Calculated properties

supported Sn_6 cluster on NH2- and NH-covered β-Si3N4(10-10) (4.5 and 4.5 per nm², respectively), best structure from the search, no reaction with the substrate by rev-vdW-DF2 (remark: the same calculation in r2SCAN+rVV10 missed its lab check; the program warned about an electronic state) -> cohesive energy per atom of the adsorbed cluster, including its bonding to the surface, vs. free atoms (positive = bound) 2.82 eV
product complex of the gas-phase ligand exchange Ir(hfac)(CO)2 + Al(CH3)3 → Ir(CH3)(CO)2 + Al(hfac)(CH3)2, singlet; hfac: hexafluoroacetylacetonate by ωB97X-D3(BJ) -> Al–O distance (bond formed in the reaction) 1.87 Å, Mayer bond order (MBO) of the Al–O bond created during the reaction 1.33
the gas-phase ion-pair formation e⁻ + In(NH2)(NHtBu)2 → In(NHtBu)2⁺ + NH2⁻ + e⁻ by r2SCAN-D4//ωB97X-D3(BJ) (remark: not checked against measurements) -> thermochemical reaction threshold ΔE(0 K) 8.20 eV
surface reaction CHCHCCCHCHCC(ads) + O(ads) → CCHCCCHCHCC(ads) + OH(ads) on Rh(100) by rev-vdW-DF2 (remark: this method missed its lab check) -> E_a relative to separately adsorbed reactants 1.26 eV
reaction Si3H8* → SiH3SiH2* + SiH3* on Si-terminated CoSi2(111) precovered with 0.7 iPr-dad per nm², 1.49 nm² cell, iPr-dad: 1,4-diisopropyl-1,4-diazabutadiene by RPBE//rev-vdW-DF2 (remark: the reactant is unbound in this method, so this means little) -> transition-state energy relative to the adsorbed reactant 1.06 eV
monoclinic Ga2O3, pair made of a silicon-on-gallium substitution and a lithium-on-gallium substitution, charge 0, at a 4-fold site of Ga, C1 symmetry, local vibrational mode: the 3rd highest of 3, mainly a stretch of O-Si by PBEsol at r2SCAN's lattice (remark: its lab check passed, but had no case like this; may lie within the host's longitudinal optical band) -> ν_harm 818 1/cm
amorphous In-Zn-O with In:Zn = 5:1, O atom (bonded to 3 In and 1 Zn; 3.93 Å from the defect) at interstitial H (charge -1; as H on metal; nearest metals In at 1.9 Å, In at 2.0 Å, In at 2.9 Å, Zn at 3.1 Å and Zn at 3.4 Å) by HSE06 on r2SCAN geometries (remark: such values missed their lab check; a learned potential made the glass; usually not the lowest form at this charge) -> NQCC C_Q for ¹⁷O -2.63 MHz
Mo3Al (space group Pm-3n, No. 223), interstitial carbon atom, lowest-energy site, C coordinated by 4 Mo and 2 Al by r²SCAN -> Bader charge on C -1.70 e, C Bader volume 10.6 Å3
bilayer of a-HfO2 on top of a-SiO2, Si atom (bonded to 4 O at 1.61 to 1.67 Å; 3.8 Å from the defect's centre; 0.8 Å into the amorphous SiO2 from the interface) at interstitial O (charge +2; 1.8 Å into the amorphous HfO2 from the interface) in a stack by PBEsol ΔSCF on HSE06 geometries (remark: atoms' shifts narrowly missed their lab check; one small model of the interface; includes a wider rearrangement of the stack; atoms move off their sites; the frozen core made Si's shifts 12% too large in test molecules) -> XPS binding-energy shift of Si 2p from the same atom's defect-free value 0.59 eV, initial-state contribution to the Si 2p core-level shift relative to the same atom without the defect 0.58 eV, final-state (screening) contribution to the Si 2p binding energy shift relative to the same atom in the defect-free structure 0.01 eV
F on O's site in amorphous In-Ga oxide (In:Ga = 1:1), at an O site originally bonded to Ga at 1.84 Å, Ga at 1.84 Å, In at 2.18 Å, Fermi level at the conduction band minimum, against ½F2 and ½O2 by HSE06 (relaxed in HSE06) (remark: a learned potential made the glass; not checked against measurements; one site in one model; includes a lasting rearrangement of the glass) -> formation energy at charge +1 -0.35 eV
luzonite-type Ga3AlAs4, iron-on-aluminum substitution, alloy with an ordered atomic arrangement by DD-RSH-CAM (remark: this method missed its lab check on levels) -> ZPL (e⁻ capture at q = 0) 1.37 eV, reorganisation energy λ for electron capture by a centre of charge 0 0.11 eV, PL band maximum ħω_max for radiative capture of a CBM electron in charge state 0 1.26 eV, emission FWHM at 300 K for electron capture in charge state 0 0.18 eV
isolated Cr adatom on Cl-covered Si(111) (Cl bound 1:1 to the top-layer Si atoms) by r2SCAN+rVV10 (remark: the adatom is metastable, as it's lower once it enters or rearranges the surface) -> d_min(adatom–Cl) at the lowest-energy adsorption site 2.43 Å, height above the topmost atom of the clean surface at the most stable adsorption site -0.27 Å, adatom spin moment magnitude (Hirshfeld) at the preferred adsorption site 4.14 μB
zinc-blende GaAs (space group F-43m), Zn on Ga's site next to a vacancy of As, net spin 1 μB at charge -1 and 0 μB at charge -2 by DD-r2SCAN (remark: one charge is never the lowest (negative U); one vibration describes it poorly; such barriers missed their lab check, and real ones can be far lower) -> classical electron capture barrier at charge -1 from the configuration coordinate diagram 0.06 eV, Marcus activation energy for electron capture by the defect in charge state -1 0.02 eV, Marcus barrier height for hole trapping at the defect with charge -2 0.21 eV
magnesium-doped Hf0.5Zr0.5O2, monoclinic P21/c polymorph, 6.25% cation-site substitution, 3.12% of O sites vacant as compensation, on a (111) polar-phase template at 0% epitaxial strain, in its own energetically favored orientation, one Hf15Zr15Mg2O62 quasirandom configuration by HSE06 on r2SCAN+rVV10 geometries (remark: not checked against measurements; the monoclinic phase is strongly distorted) -> film energy relative to the polar orthorhombic phase (Pca2_1) film 15.0 meV per formula unit
dried amorphous SiO2 substrate with exposed, strained silicon sites and 1.4 × 10¹⁴ free OH groups per cm², F atom (in C5HF6O2; bonded to C; one of 6 alike) of reacted hexafluoroacetylacetone (enol) (split into C5HF6O2 (on Si) and H (on O)), surface concentration Γ = 0.69 nm⁻² by r2SCAN ΔSCF on r2SCAN+rVV10 geometries (remark: not checked against measurements; one small patch, and a learned potential made the glass; the surface is metastable, as it has a lower form; other products may be lower) -> ΔE_B(F 1s) vs. F bonded to C in gas-phase Hhfac, mean of 6 alike atoms -0.69 eV, initial-state part of the F 1s shift (relative to F bonded to C in gaseous Hhfac, a mean over 6 such atoms) -0.08 eV, final-state (screening) part of the F 1s shift (relative to F bonded to C in gaseous Hhfac, a mean over 6 such atoms) -0.61 eV
Ge(100)-(2×1), with one Cl on each dimer atom, one impact of a neutral 25 eV Ar atom, incident along the normal, aimed at a point 0.1 Å from the highest Ge atom, on a line that passes 0.70 Å from Cl 2.0 Å above the top and 0.10 Å from Ge at the top, slab at 0 K by r2SCAN+rVV10 on r2SCAN geometries (remark: not checked against measurements; not converged with the k-mesh; one trajectory, not a mean) -> post-impact energy of the relaxed slab and all species leaving it, kinetic energy excluded, with respect to the original slab and the isolated projectile 6.06 eV
amorphous In-Ga-Zn oxide (In:Ga:Zn = 1:2:1), H atom (of a hydroxyl; nearest O at 0.990 and 1.73 Å; its O has Ga at 1.95 Å (which has 5 O), Zn at 1.97 Å (4 O)) at interstitial H (charge +1; as a hydroxyl; nearest metals Zn at 2.2 Å, Zn at 2.6 Å, Ga at 2.7 Å, Ga at 2.8 Å and In at 2.9 Å) by r²SCAN (remark: such values missed their lab check, which had only other elements; a learned potential made the glass) -> ²H quadrupole coupling constant C_Q 0.212 MHz, electric field gradient asymmetry parameter 0.05
second activated complex formed as HF splits the zirconium–oxygen bond of ZrF3-OZr(OH)3 (a cluster mimicking ZrO2) in aqueous solution, 3 further explicit waters, etchant at 1 mol/L, a path on which the metal first binds the new group; at this point: 2 H transfers by ωB97M-V/SMD//B3LYP-D4 -> Zr-O WBO (bond to leaving group) 0.90, IAO-derived charge of the zirconium center 1.92 e, IAO partial charge of the leaving oxygen atom -0.84 e
bare Cu(111), N atom (bonded to 2 C and Sb) of intact adsorbed Sb(NMe2)3, coverage 1.14 per nm² by RPBE ΔSCF on r2SCAN+rVV10 geometries (remark: not checked against measurements) -> core-level N 1s binding-energy shift (relative to N bonded to 2 C and Sb in gaseous Sb(NMe2)3, after adding the adsorbate-free surface's work function) -1.09 eV
fluorinated rutile SnO2(110), with 4.7 terminal F and 4.7 bridging F per nm², band of the symmetric Sn-F stretch of F bonded to two Sn (6 modes per cell), cell area 1.3 nm² by r2SCAN+rVV10 (remark: not checked against measurements) -> infrared intensity per cell for polarization perpendicular to the surface 66 km/mol
1/4 ML N on Pt(111) by PBEsol (remark: the added element's arrangement is assumed) -> electron work function 5.87 eV
hexagonal La2O3 (space group P-3m1), Al on La's site next to a vacancy of O, charge -2, spin 1, on the O site with 4 La at a mean 2.39 Å, about C1 symmetry, nucleus: La with 6 O at 2.38 to 2.85 Å, 3.92 Å from the atom with the most spin by DD-PBE0 on HSE06 geometries (remark: the ground state is unsure; probably depends on the cell's size) -> integrated spin magnetization in the atom's Voronoi volume 0.172 electrons
antipolar o-ZrO2 (Pbca) with 6.25% Nd cation substitution compensated by 1.56% vacancies on the O sublattice, on a (111) polar-phase template at 0% epitaxial strain, in its own energetically favored orientation, one Zr30Nd2O63 quasirandom configuration by HSE06 on r2SCAN+rVV10 geometries (remark: not checked against measurements) -> film energy relative to the polar orthorhombic phase (Pca2_1) film -1.3 meV per formula unit
the reaction AlH3(N(CH3)3)* → AlH2(N(CH3)3)* + H* on Al-terminated RuAl(100) precovered with 7.4 CO per nm², 1.07 nm² cell by optB88-vdW//rev-vdW-DF2 (remark: the same calculation in rev-vdW-DF2 missed its lab check on clean surfaces' barriers) -> transition-state energy relative to the adsorbed reactant 1.17 eV, transition-state energy referenced to the vapour-phase reactant -1.38 eV, ΔE_TS relative to the clean surface (gas-phase reference for both) -0.17 eV